First-principles data

crystal  case  theory  remark  HOMO level of the slab before the etch step (E_vac = 0) [eV]  E_LUMO (slab, before reaction, vs. vacuum) [eV]  E_HOMO of the reacted slab (E_vac = 0, any gas product removed) [eV]  vacuum-referenced energy of the slab's lowest unoccupied state after reaction and desorption of any volatile product [eV]
a-SiO2 with a free-OH surface coverage of 1.4 groups/nm²  etch step (*O)Si(OH)3 + H2O(g) + H2O(g) → *OH + H2O(g) + Si(OH)4(g) (H2O breaking the last Si-O back bond, with a second H2O as the proton's relay; once the site has reacted with 2 H2O), initial d(Si-O) = 1.62, 1.63, 1.63, 1.64 Å at the reacting Si, 1.64 Å bond broken, cell area 1.45 nm²  r²SCAN+rVV10  one patch of a glass that a learned potential made; one site of one small amorphous model; the surface is metastable, as it has a lower form  -8.06  -2.15  -8.02  -2.01